We ran DFT (LDA) on cubic BaCl₂ (under uniaxial strain of +1.5% in the [001] direction, other dimensions fixed) and found that its lowest q = 0 optical phonon frequency ν_opt (minus sign if imaginary) is 138.7 cm-1 and its relative permittivity εr (electronic contribution, averaged over directions) is 3.105. We ran PBE+D3(BJ) on Sb₂S₃ in Pnma, #62 and found that its lowest q = 0 optical phonon frequency ν_opt (minus sign if imaginary) is 26.05 cm-1. When hexagonal GaN (+2.4% equibiaxial strain in (101̄0), other strain components zero) is calculated with PET-OMAD-S+D3(BJ) (machine-learned potential), the lowest q = 0 optical phonon frequency ν_opt (minus sign if imaginary) is 131.7 cm-1. When FeCoNi in P3m1, #156 is calculated with MACE-MPA-0 (machine-learned potential), the lowest q = 0 optical phonon frequency ν_opt (minus sign if imaginary) is 94.50 cm-1. When TaSi₂ in I4/mmm, #139 is calculated with PET-MAD-S 1.6 (machine-learned potential), the lowest q = 0 optical phonon frequency ν_opt (minus sign if imaginary) is 258.4 cm-1. When NaSn₃ in Pm3̄m, #221 (+2.4% axial strain in the [001] direction) is calculated with MACE-MPA-0 (machine-learned potential), the lowest q = 0 optical phonon frequency ν_opt (minus sign if imaginary) is 26.14 cm-1. When HfSnO4 in P-4m2 is calculated with DFT-PBEsol, the lowest q = 0 optical phonon frequency ν_opt (minus sign if imaginary) is 37.41 cm-1, the relative permittivity εr (electronic contribution, averaged over directions) is 5.251 and the zero-frequency electronic refractive index (directional average) is 2.292. We ran DFT-PBEsol on Li₂CdZnP₂ in R3m, #160 ((0001)-plane biaxial strain: +1%) and found that its lowest q = 0 optical phonon frequency ν_opt (minus sign if imaginary) is 76.26 cm-1. When Li₃AgO₃ in P4₂/mnm, #136 is calculated with DFT-PBE, the lowest q = 0 optical phonon frequency ν_opt (minus sign if imaginary) is 88.81 cm-1, the relative permittivity εr (electronic contribution, averaged over directions) is 5.222 and the zero-frequency electronic refractive index (directional average) is 2.285. We ran PET-OMat-S (machine-learned potential) on GeSi₂Sb₄ in P2₁/m, #11 and found that its lowest q = 0 optical phonon frequency ν_opt (minus sign if imaginary) is -34.02 cm-1. When InAlO₃ in P6₃/mmc, #194 is calculated with MACE-MPA-0+D3(BJ) (machine-learned potential), the lowest q = 0 optical phonon frequency ν_opt (minus sign if imaginary) is 92.55 cm-1. We ran DFT-r2SCAN on Al₂NP in R3m, #160 (-0.5% axial strain in the [11̄00] direction) and found that its lowest q = 0 optical phonon frequency ν_opt (minus sign if imaginary) is 161.6 cm-1. When HfSiO4 in Cmmm (+1.5% uniaxial strain along [001]) is calculated with revPBE, the lowest q = 0 optical phonon frequency ν_opt (minus sign if imaginary) is 148.2 cm-1. We ran SevenNet-0 (machine-learned potential) on Mn₅PtNi₄ in P4/mmm, #123 and found that its lowest q = 0 optical phonon frequency ν_opt (minus sign if imaginary) is 46.78 cm-1. When Nb2CB in R-3m is calculated with SevenNet-l3i5 (machine-learned potential), the lowest q = 0 optical phonon frequency ν_opt (minus sign if imaginary) is 187.0 cm-1. We ran SevenNet-0 (machine-learned potential) on Ta₂AsP in P6̄m2, #187 (under uniaxial strain of +3% in the [112̄0] direction, other dimensions fixed) and found that its lowest q = 0 optical phonon frequency ν_opt (minus sign if imaginary) is 94.94 cm-1. We ran DFT-PBEsol on HgIn in R3̄m, #166 (+2.4% equibiaxial strain in (0001), other strain components zero) and found that its lowest q = 0 optical phonon frequency ν_opt (minus sign if imaginary) is 60.17 cm-1. When AgBiO₂ in R3̄m, #166 ((0001)-plane biaxial strain: +0.5%) is calculated with DFT-PBE, the lowest q = 0 optical phonon frequency ν_opt (minus sign if imaginary) is 31.80 cm-1, the relative permittivity εr (electronic contribution, averaged over directions) is 6.420 and the zero-frequency electronic refractive index (directional average) is 2.534. When Hf2Si2SeS in P4mm (+1.5% uniaxial strain along [001]) is calculated with MACE-MPA-0 (machine-learned potential), the lowest q = 0 optical phonon frequency ν_opt (minus sign if imaginary) is 90.55 cm-1. We ran PET-OMat-S (machine-learned potential) on Cs₄HfSnCl₁₂ in R3̄m, #166 and found that its lowest q = 0 optical phonon frequency ν_opt (minus sign if imaginary) is 20.13 cm-1. We ran DFT-PBEsol on Pb2ZrTiO6 in P4mm and found that its lowest q = 0 optical phonon frequency ν_opt (minus sign if imaginary) is -25.09 cm-1. We ran vdW-DF-cx on 1T-PtSe₂ in P3̄m1, #164 ((0001)-plane biaxial strain: -1%) and found that its lowest q = 0 optical phonon frequency ν_opt (minus sign if imaginary) is 169.4 cm-1. We ran PET-OMAD-S (machine-learned potential) on Al₄P₃N in P4̄3m, #215 and found that its lowest q = 0 optical phonon frequency ν_opt (minus sign if imaginary) is 147.4 cm-1. When rock-salt ScN ((001)-plane biaxial strain: -1.5%) is calculated with DFT-PBE, the lowest q = 0 optical phonon frequency ν_opt (minus sign if imaginary) is 243.4 cm-1.